Q: What does HSE06 give for a (0001) film of Zn2PdMg4 (thickness t ≈ 7 Å (ordered-cell indices), In substitution at the outermost Mg sites)?
A: The calculated band gap is 0.00 eV.

Q: What does HSE06 give for monoclinic Ni3Te2Se4 (C2/m)?
A: The calculated band gap is 0.00 eV.

Q: What does HSE06 give for the (11-20) surface of Mg2LaZn2Sn2 (R-3m) (4.7 Å film)?
A: The calculated band gap is 0.00 eV.

Q: What does HSE06 give for the (100) facet of tetragonal Zn2AgMg (I-4m2) (d_slab = 6.1 Å)?
A: The calculated band gap is 0.00 eV.

Q: What does HISS+SOC give for Ba2Zn2O2SeTe (P3m1)?
A: The calculated band gap is 1.95 eV.

Q: What does GW (G0W0@PBEsol) give for monoclinic Pt2SnO6 (C2/m)?
A: The calculated band gap is 2.89 eV.

Task: estimate the r²SCAN result for orthorhombic ordered Ga0.5Al0.5N (Pca21).
Answer: calculated band gap 3.55 eV

Q: What does HSE06 give for tetragonal CoRuScP2 (I-4m2)?
A: The calculated band gap is 0.00 eV.

Task: estimate the HSE06 result for a (11-20) film of ZnKP (approx. thickness 8 Å, Rb instead of the outermost K).
Answer: calculated band gap 2.04 eV

Task: estimate the HSE06 result for the (110) facet of cubic Al2CuCo (Fm-3m) (d_slab = 4.1 Å).
Answer: calculated band gap 0.00 eV

Task: estimate the HSEsol result for cubic magnesium selenide (I-43m).
Answer: calculated band gap 3.64 eV
In the lab, MgSe (zinc blende, F-43m) shows a band gap of 4.05 eV (300 K).

Task: estimate the HSE06 result for the (100) facet of tetragonal PdBaP (I41md) (d_slab = 10.9 Å).
Answer: calculated band gap 0.00 eV

Task: estimate the r²SCAN result for tetragonal Cu3Ag7 (P4/mmm).
Answer: calculated band gap 0.00 eV

Q: What does HSE03 give for Pd2GeSi (P21)?
A: The calculated band gap is 0.00 eV.

Q: What does PBEsol give for the (001) facet of orthorhombic PtHfGe (Pnma) (d_slab = 15.3 Å)?
A: The calculated band gap is 0.00 eV.

Task: estimate the HSE12s result for a (11-20) film of ordered K0.5Na0.5GeAs (approx. thickness 8 Å, Ag instead of the outermost Na) (remark: doubtful: the cells may differ in a second way, such as a distortion that only some of them made, so their differences needn't come from the stated change).
Answer: calculated band gap 0.94 eV